Q: What does DFT (r2SCAN) give for the (001) surface of Cu4MnTe4 (space group I-42m) (17.7 Å film)?
A: The net moment is 0.4 μB per atom.

Q: What does DFT (PBEsol) give for the (101) surface of FeCo5 (space group P4/mmm) (14.3 Å film)?
A: The net moment is 1.8 μB per atom.

Task: estimate the rMS-RPBEl result for the CoPd2(110) surface (space group Immm) (10.9 Å film).
Answer: net moment 0.9 μB per atom

Task: estimate the DFT (PBEsol) result for the PtNi6(11-20) surface (space group R-3m) (6.4 Å film).
Answer: net moment 0.7 μB per atom

Task: estimate the DFT (r2SCAN) result for the (001) surface of monoclinic wolframite-type CuWO4 (space group P2/c) (5.0 Å film) (remark: not the ground state).
Answer: net moment 0.2 μB per atom

Q: What does TM give for a (0001) surface slab of Co3Pd (about 8 Å thick)?
A: The net moment is 1.4 μB per atom.

Task: estimate the DFT (PBEsol) result for Ni3Cu (space group Imm2).
Answer: net moment 0.4 μB per atom

Q: What does DFT (PBEsol) give for manganese disilicide (MnSi2) (space group I4/mmm)?
A: The net moment is 0.3 μB per atom.

Q: What does DFT (LDA) give for Fe2Co3Ge (space group P-3m1)?
A: The net moment is 1.5 μB per atom.

Task: estimate the DFT (PBEsol) result for the Fe4Co3Pd(110) surface (space group I41/amd) (6.1 Å film).
Answer: net moment 2.1 μB per atom

Task: estimate the DFT (r2SCAN) result for the NbMnFeAl(110) surface (space group F-43m) (10.4 Å film).
Answer: net moment 1.0 μB per atom

Q: What does rSCAN give for Ba3Fe2SnO9 (space group P-3m1)?
A: The net moment is 0.5 μB per atom.

Task: estimate the DFT (r2SCAN) result for the PtNi8(110) surface (space group I4/mmm) (10.6 Å film).
Answer: net moment 0.7 μB per atom

Q: What does DFT (LDA) give for Ni6AgBi (space group P4/mmm) (remark: doubtful)?
A: The net moment is 0.1 μB per atom.

Task: estimate the hybrid DFT (HSE06) result for the (311) surface of L12 MnNi3 (space group Pm-3m) (4.2 Å film).
Answer: net moment 1.6 μB per atom

Q: What does DFT (LDA) give for TiNbCo2Pt2Al2 (space group C222)?
A: The net moment is 0.0 μB per atom.

Q: What does PBEsol+SOC give for the MnRu2As(110) surface (space group Fm-3m) (4.2 Å film)?
A: The net moment is 0.8 μB per atom.

Task: estimate the DFT (PBEsol) result for IrCo8 (space group I4/mmm).
Answer: net moment 1.5 μB per atom

Q: What does DFT (r2SCAN) give for the Fe3Pt2Ni(110) surface (space group P4/mmm) (7.5 Å film)?
A: The net moment is 1.8 μB per atom.

Task: estimate the DFT (r2SCAN) result for the RhCo4(110) surface (space group I4/mmm) (5.4 Å film).
Answer: net moment 1.8 μB per atom

Q: What does MS1 give for CrBO4 (space group I-4)?
A: The net moment is 0.2 μB per atom.

Q: What does hybrid DFT (HSE06) give for the LiRaFeF6(11-20) surface (space group P312) (5.3 Å film)?
A: The net moment is 0.6 μB per atom.

Task: estimate the DFT (PBEsol) result for the Mg4FeRh5(101) surface (space group P4/mmm) (6.0 Å film).
Answer: net moment 0.4 μB per atom

Q: What does DFT (r2SCAN) give for Ir2Ni3Pt9Ag2 (space group I4/mmm) (remark: doubtful)?
A: The net moment is 0.3 μB per atom.

Q: What does HSEsol give for the TiNi3Al4(100) surface (space group I4/mmm) (5.8 Å film)?
A: The net moment is 0.3 μB per atom.

Q: What does r²SCAN+D3(BJ) give for a nanosheet of Mg2VBr6 (space group C2/m) (1 layer)?
A: The net moment is 0.3 μB per atom.

Task: estimate the TM result for a (100)-oriented surface of Z phase (TaCrN) (4.5 Å film) (remark: doubtful).
Answer: net moment 0.4 μB per atom

Q: What does r²SCAN+rVV10 give for the Ru2Ni3Cu2(11-20) surface (space group R-3m) (6.5 Å film)?
A: The net moment is 0.4 μB per atom.

Q: What does hybrid DFT (HSE06) give for Na2Li3RuO4 (space group C2)?
A: The net moment is 0.3 μB per atom.

Q: What does DFT (LDA) give for the PdNi5(10-10) surface (space group P-62m) (11.3 Å film)?
A: The net moment is 0.6 μB per atom.

Q: What does rVV10 give for a nanosheet of Hf2VS4Te2 (space group C2/m) (2 layers)?
A: The net moment is 0.2 μB per atom.

Q: What does hybrid DFT (HSE06) give for the Rb2LiCrI6(10-10) surface (space group P-3m1) (13.6 Å film)?
A: The net moment is 0.3 μB per atom.